MnFeCrO4 (P4122); r2SCAN+U; Cr–O nearest-neighbor distance: 2.00 Å; Mn–O nearest-neighbor distance: 2.02 Å; Fe–O nearest-neighbor distance: 2.03 Å
Sc₃YC₂Se₂ (#156); r2SCAN; Sc–C nearest-neighbor distance: 2.38 Å; Y–C nearest-neighbor distance: 2.47 Å; Sc–Se nearest-neighbor distance: 2.76 Å
Zr5Ti5Ge6 (Amm2); r2SCAN; Ti–Ge nearest-neighbor distance: 2.65 Å; first-neighbor distance r(Ti–Ti): 2.68 Å; Zr–Ge nearest-neighbor distance: 2.71 Å
PtSr₂As₃ (#69); r2SCAN+rVV10; Pt–As nearest-neighbor distance: 2.40 Å; first-neighbor distance r(As–As): 2.43 Å; Sr–As nearest-neighbor distance: 3.08 Å